Computed values

crystal & space group & case & functional & remark & result & lab value \\
\hline
SnCdTeSe & P4/mmm, #123 & at 2 GPa & r2SCAN & - & dilatation ΔV/V -3.424 % & - \\
Ag$_{2}$HfSO$_{6}$ & Fm$\bar{3}$m, #225 & - & PET-OMat-S+D3(BJ) (machine-learned potential) & - & lowest zone-center optical phonon frequency (negative if imaginary) -140.9 cm⁻¹ & - \\
Ba$_{2}$LaTaO$_{6}$ & C2/m, #12 & +1% uniaxial strain along [100] & r2SCAN & doubtful & harmonic average of the effective mass of holes over crystal directions 1.750 m₀ & - \\
Na$_{5}$CuN$_{2}$ & I4/mmm, #139 & - & MACE-MPA-0 (machine-learned potential) & - & mean atomic volume 23.5 Å^3/atom & - \\
TiPt5P & P4/mmm & +3% biaxial strain in the (001) plane, other dimensions held & PBEsol & - & average DOS within approximately ±0.2 eV of the Fermi level 0.680 states/eV per atom; strain energy 42.17 meV per atom; mean in-plane stress σ$_{∥}$ (positive = tensile) 13.84 GPa & - \\
Ag9NTe3 & Pm-3m & - & WC & - & Poisson's ratio ν$_{H}$ in the Hill approximation 0.441; speed of sound (longitudinal, polycrystalline) 3.311 km s⁻¹; polycrystalline shear wave velocity 1.077 km s⁻¹; θ$_{D}$^el 133.4 K & - \\
HgInGa4Se8 & P-42m & - & OFR2 & - & theoretical band gap E$_{g}$ 0.00 eV & - \\
ZnMgSe2 & Cm & Pm order & GW (G₀W₀@r2SCAN) & - & theoretical band gap E$_{g}$ 3.13 eV & - \\
Ni$_{2}$B & I4/mcm, #140 & +1% uniaxial strain along [001] & LDA (VWN) & - & average DOS within approximately ±0.2 eV of the Fermi level 0.600 states/eV per atom & - \\
V5Pt7 & C2/m & - & PBEsol & - & theoretical band gap E$_{g}$ 0.00 eV & - \\
FeCoPd$_{4}$Ni$_{10}$ & C2/m, #12 & -0.5% uniaxial strain along [010] & r2SCAN & - & mean atomic volume 12.0 Å^3/atom & - \\
KCd2Mg2As3 & R-3m & - & MACE-MPA-0 (machine-learned potential) & without LO-TO splitting & maximum zone-center phonon frequency (no LO-TO splitting) 236 cm⁻¹ & - \\
CaIr2Pb7 & I4/mmm & on the lattice of CaIr2In7 & PET-OMat-S (machine-learned potential) & - & bulk modulus 111 GPa & - \\
Sc3Ni2Si4 & C2/m & - & SevenNet-l3i5 (machine-learned potential) & - & lowest zone-center optical phonon frequency (negative if imaginary) 106.5 cm⁻¹ & - \\
MnNiTe & R3m, #160 & on the lattice of MnPdTe & PBEsol & - & magnetic moment per atom 0.00 μB/atom & - \\
SiSe$_{2}$ & Pa$\bar{3}$, #205 & - & r2SCAN+D3(BJ) & - & volumetric mass density 5.388 g/cc; mean NN distance 2.504 Å; minimum nearest-neighbour distance for Si 2.504 Å & SiSe2 (Ibam): density 3.65 g/cm³ \\
SrCu2O3 & Pmmn & +1.6% biaxial strain in the (010) plane & PBEsol & - & maximum distance from O to its first-shell neighbors 1.993 Å; out-of-plane strain ε$_{⊥}$ for the (010) orientation -0.956 % & - \\
davemaoite (CaSiO$_{3}$) & Pm$\bar{3}$m, #221 & - & PBEsol & - & harmonic average of the effective mass of holes over crystal directions 0.862 m₀ & - \\
MgZnMo$_{2}$O$_{8}$ & P2, #3 & - & PBEsol & without LO-TO splitting & maximum zone-center phonon frequency (no LO-TO splitting) 870 cm⁻¹ & - \\
LiHg2GaTe4 & I-4 & - & HSE06 & - & theoretical band gap E$_{g}$ 1.21 eV & - \\
Pt$_{4}$Te & P$\bar{4}$2$_{1}$c, #114 & - & r2SCAN & - & mean NN distance 2.675 Å; unit cell dimension a 5.739 Å; lattice parameter c 5.290 Å; average nearest-neighbor distance at the 8-coordinate Te site 2.678 Å & - \\
C$_{9}$H$_{5}$N & P$\bar{1}$, #2 & +1.5% biaxial strain in the (001) plane & r2SCAN+D3(BJ) & - & harmonic average of the effective mass of holes over crystal directions 2.761 m₀; strain energy 0.256 meV per atom; mean in-plane stress σ$_{∥}$ (positive = tensile) 0.237 GPa & - \\
NiSeO$_{3}$ & Pnma, #62 & -4.5% biaxial strain in the (001) plane & PBEsol+U & not the ground state & magnetic moment per atom 0.40 μB/atom & - \\
MgAg2Sn & P4/mmm & - & PBEsol & - & formation energy -0.15 eV per atom & - \\